DFT results

Formula  Symmetry  System  experiment  Theory  Remark  ΔEf [eV/atom]
tetragonal AlGa3P4  #115  -  -  PET-OMAD-S (machine-learned potential)  -  -0.44
hexagonal NbZrN2  #187  -  -  r2SCAN  -  -1.57
hexagonal Ti2CIn  #194  -  -  PET-MAD-S 1.6 (machine-learned potential)  -  -0.83
BV2  P-3m1  -  -  LDA  -  -0.17
cubic ZrC  -  -  formation enthalpy -45 kcal/mol, or -0.976 eV/atom (298 K)  PBE+SOC  doubtful: it includes the strain energy of another functional's geometry  -0.92
tetragonal Cu2RhPt  #119  -  -  PBE  -  -0.01
trigonal Ti2CuAg  #156  -  -  SevenNet-0 (machine-learned potential)  -  -0.02
tetragonal SbBN2  #115  -  -  PBE  doubtful: it relaxed to a cell whose proportions differ from the given one's by over 8%  0.43
orthorhombic Al2NP  #26  -  -  PBE  -  -0.84
cubic Mo3Nb  #225  -  -  PET-OMAD-S (machine-learned potential)  -  -0.08
rhombohedral MgGeN2  #166  -  -  PET-MAD-S 1.6+D3(BJ) (machine-learned potential)  -  -0.61
CuAu-ordered AlGaN2  -  -  -  PET-OMAD-S (machine-learned potential)  -  -1.04
cubic Ti3TaC4  #221  -  -  PET-OMAD-S (machine-learned potential)  -  -0.93
orthorhombic Ti2ZrWN2  #38  -  -  PET-OMAD-S (machine-learned potential)  -  -1.18
tetragonal W2TaCu  #99  -  -  SevenNet-0 (machine-learned potential)  -  0.05
hexagonal SrB2  #191  -  -  r2SCAN  -  0.12
hexagonal VTaN2  #187  -  -  PBEsol  -  -1.20
Hf4Ni4Sn3Ge  P-43m  -  -  PBEsol  -  -0.70
ZnCS3  R-3c  -  -  MACE-MPA-0+D3(BJ) (machine-learned potential)  -  -0.10
rocksalt ScN  #225  -  formation enthalpy -75 kcal/mol (298 K)  r2SCAN  -  -2.20
tetragonal IrScSi3  #107  -  -  PBEsol  -  -0.68
tetragonal NbTaC2  #129  2 + 2 superlattice  -  LDA  doubtful: it includes the strain energy of another functional's geometry  -0.68
tetragonal AlPtTi2  #139  -  -  PBEsol  -  -0.71
tetragonal Ni2LuSi2  #139  -  -  SCAN  doubtful: it includes the strain energy of another functional's geometry  -0.85
tetragonal Pd2SrP2  #139  -  -  LDA  -  -0.92
stishovite (SiO2)  #136  -  formation enthalpy -874.4 kJ/mol (stishovite, 298 K)  r2SCAN  doubtful: it includes the strain energy of another functional's geometry  -2.92
tetragonal AuHf2  #139  -  -  LDA  -  -0.47
HgCd2S3  P3m1  -  -  PBEsol  -  -0.47
cubic W7Ta  #229  -  -  rVV10  -  -0.05
tetragonal CSi5  #119  -  -  SCAN  -  0.23
VPd2  Immm  -  -  LDA  -  -0.32
A15 V3Sb  -  -  -  PW91  -  -0.20